First-principles data

TASK predicts that a two-Al-backed O dangling-bond trap near the amorphous Al₂O₃/single-layer MoS₂ interface (1.7 Å into the amorphous Al2O3 from interface 1) (remark: one site in one model; shallow levels aren't counted) has a stable charge across the gap of monolayer MoS2 of -1 e.